Simulation summary

* alpha-GeTe (R3m), (11$\bar{2}$0) facet, 4.2 Å slab: DFT (PBEsol) γ$_{surf}$ 0.28 J/m^2